First-principles data

the reaction RhO* → Rh* + O* on Rh(111) was studied in rev-vdW-DF2 (remark: this method puts whole depositions too far uphill), where its reaction energy for separately adsorbed reactants and products equals -0.28 eV. the reaction Ti(CH3CH(CH3)O)3(CH3C(CH3)O)* → Ti(CH3CH(CH3)O)3* + CH3C(CH3)O* on Si-terminated C49-TiSi2(021) (axes a < c < b) was studied in r2SCAN+rVV10//rev-vdW-DF2 (remark: this method puts whole depositions too far uphill; the surface itself rearranges), where its reaction energy for separately adsorbed reactants and products equals 0.17 eV. Within r2SCAN+rVV10//rev-vdW-DF2, the reaction Ni(EtCp)2* + O* → Ni(cyclo[C(CHCH3)CHCHCHCH])(EtCp)* + OH* on Ni(111) (remark: this method puts whole depositions too far uphill; its magnetic state may differ from rev-vdW-DF2's) is found to have a reaction energy for separately adsorbed reactants and products of -1.81 eV. Within RPBE//r2SCAN+rVV10, the reaction C5H4N* + H2O → pyridine + OH* at a full inhibitor layer of pyridine (bound by pyridine → C5H4N* + ½ H2; 4.7 per nm²) on pristine Cu(111) (1.48 nm² cell) (remark: r2SCAN+rVV10 missed its lab check on layers' densities and losses) is found to have an energy change of reaction from isolated reactants to adsorbed products of 0.14 eV, a ΔEr for non-interacting reactants going to non-interacting products of -1.06 eV and a desorption energy E_des of the gas-phase product of -1.19 eV. The reaction TiI4 → TiI3* + I* on bare TiN(100) (1.16 nm² cell) was studied in optB88-vdW//r2SCAN+rVV10 (remark: not checked against measurements), where its energy change of reaction from isolated reactants to adsorbed products equals -3.34 eV. the reaction IrCl(CO)2* → Ir(CO)2* + Cl* on Si-terminated IrSi(011) (axes b < a < c) was studied in rev-vdW-DF2 (remark: this method puts whole depositions too far uphill), where its reaction energy for separately adsorbed reactants and products equals -0.78 eV. Within rev-vdW-DF2, breakdown of Si(CH3)3 already adsorbed on tungsten (110) into Si(CH3)2* and CH3* (remark: not checked against measurements) is found to have a reaction energy for separately adsorbed reactants and products of -0.51 eV. Within rev-vdW-DF2, the surface reaction CHCH2OH(ads) + O(ads) → CCH2OH(ads) + OH(ads) on Ru(0001) (remark: not checked against measurements) is found to have a reaction energy for separately adsorbed reactants and products of 0.25 eV. the elementary step SiH2SiH2* → 2SiH2* on CoSi(100) (Co/Si-terminated) was studied in rev-vdW-DF2 (remark: not checked against measurements), where its reaction energy for separately adsorbed reactants and products equals 0.26 eV. The reaction O-[C2H6ClSi]* + Hf(NMe2)4 → O-Hf(NMe2)3* + [C2H6ClSi]NMe2 (Hf(NMe2)4 = tetrakis(dimethylamido)hafnium) at a full inhibitor layer of dichlorodimethylsilane (bound by SiMe2Cl2 + H* → SiC2H6Cl* + HCl; 2.8 per nm²) on amorphous SiO2 film surface with an areal OH density of 4.1/nm² (1.45 nm² cell) was studied in optB88-vdW//r2SCAN+rVV10 (remark: not checked against measurements; one patch of a glass that a learned potential made; the slab has a lower form), where its energy change of reaction from isolated reactants to adsorbed products equals 0.26 eV and its ΔEr for non-interacting reactants going to non-interacting products equals -0.63 eV. Within r2SCAN+rVV10, the reaction [C5H14NSi]* + MoO2Cl2 → Cl* + [C5H14NSi]MoO2Cl* at a full inhibitor layer of (dimethylamino)trimethylsilane (bound by SiMe3(NMe2) → SiC5H14N* + ½ H2; 2.0 per nm²), less one molecule per cell, on pristine Co(0001) (1.47 nm² cell) (remark: not checked against measurements; other bonds change too) is found to have an energy change of reaction from isolated reactants to adsorbed products of -2.78 eV. Within RPBE//rev-vdW-DF2, the step from cyclo[CH(O)CHCHCHCHCH]* and O* (initial state) to cyclo[CCH(O)CHCHCHCH]* and OH* (final state) on the Mo(111) facet (remark: not checked against measurements) is found to have a reaction energy for separately adsorbed reactants and products of 0.22 eV.